Computed values

| Crystal | Space group | Case | Functional | Λ_median of heat-carrying phonons [nm] | Median velocity of the phonons responsible for heat conduction [km s⁻¹] | τ_median of heat-conducting phonons [ps] |
|---|---|---|---|---|---|---|
| Mg2ZnN2 | C2/m, monoclinic | at 600 K | r2SCAN meta-GGA | 31 | 3.8 | 7.4 |
| dirhodium trisulfide | R-3c, rhombohedral | at 300 K | r2SCAN meta-GGA | 120 | 3.3 | 31 |
| RbMgBO3 | P213 | at 300 K | r2SCAN meta-GGA | 23 | 2.5 | 7.2 |
| Zn5Te4Se | P3m1 | at 300 K | r2SCAN+rVV10 | 160 | 1.9 | 78 |
| ScSnMoO6 | P4_2nm, tetragonal | at 600 K | r2SCAN+U | 23 | 3.8 | 5.1 |
| SrAgAs | P-62m, hexagonal | at 300 K | r2SCAN meta-GGA | 8.2 | 1.9 | 4.1 |
| half-Heusler TiIrSb | - | at 600 K | r2SCAN meta-GGA | 41 | 2.5 | 16 |
| CoInCr4Se8 | F-43m, cubic | at 300 K | r2SCAN meta-GGA | 32 | 2.2 | 11 |
| BeCdSn2As4 | I-4 | at 300 K | r2SCAN+rVV10 | 190 | 2.0 | 79 |
| chalcopyrite-type zinc tin antimonide | - | at 300 K | r2SCAN+rVV10 | 160 | 2.0 | 80 |
| CuBS2 | I-42d | at 300 K | r2SCAN meta-GGA | 220 | 3.8 | 47 |
| CrTiWO6 | P4_2nm, tetragonal | at 600 K | r2SCAN+U | 25 | 3.5 | 6.4 |
| β-sodium aluminum dioxide | - | at 600 K | r2SCAN meta-GGA | 24 | 4.0 | 4.6 |
| Li2BeSiS4 | I-4 | at 600 K | r2SCAN meta-GGA | 33 | 3.5 | 8.5 |
| InHfTaO6 | P-31c, trigonal | at 600 K | r2SCAN meta-GGA | 30 | 2.7 | 7.6 |
| GaCrSe3 | Pnma, orthorhombic | at 300 K | r2SCAN meta-GGA | 100 | 1.9 | 49 |
| Cu3TaTe3S | R3m, rhombohedral | at 300 K | r2SCAN+rVV10 | 89 | 1.8 | 42 |
| CsCd4P3 | P4/mmm | at 300 K | r2SCAN+rVV10 | 10 | 1.5 | 8.3 |
| InCrSe3 | Pnma, orthorhombic | at 300 K | r2SCAN+rVV10 | 64 | 1.7 | 37 |
| MgVF4 | Cmmm, orthorhombic | at 600 K | r2SCAN+U | 7.0 | 3.3 | 2.1 |
| CoAuS2 | R-3m | at 600 K | r2SCAN meta-GGA | 30 | 3.3 | 8.4 |
| maricite sodium iron(II) phosphate | - | at 300 K | r2SCAN+U | 14 | 3.0 | 3.8 |
| Mg2TaN3 | Cmc2_1, orthorhombic | at 600 K | r2SCAN meta-GGA | 77 | 3.3 | 23 |
| BaAl4O7 | Pmn2_1, orthorhombic | at 300 K | r2SCAN meta-GGA | 3.0 | 2.1 | 1.6 |
| VSiO(PO4)2 | P4/ncc, tetragonal | at 600 K | r2SCAN+U | 18 | 3.4 | 4.5 |
| Ca3AlN3 | P21/c | at 300 K | r2SCAN meta-GGA | 19 | 3.5 | 4.8 |
| SnP2O6F2 | P-3, trigonal | at 300 K | r2SCAN+rVV10 | 36 | 3.0 | 10 |
| SrCu2O3 | Cmmm, orthorhombic | at 300 K | r2SCAN meta-GGA | 20 | 3.3 | 6.3 |
| La2MgRuO6 | R-3, rhombohedral | at 300 K | r2SCAN meta-GGA | 8.7 | 2.6 | 3.9 |
| La2FeGaO6 | P2_1/c, monoclinic | at 300 K | r2SCAN+U | 60 | 3.1 | 13 |
| B2 MnNi | Pm-3m, cubic | at 300 K | r2SCAN meta-GGA | 30 | 2.9 | 11 |
| Zn2SnGeAs4 | I-4, tetragonal | at 300 K | r2SCAN meta-GGA | 230 | 2.4 | 80 |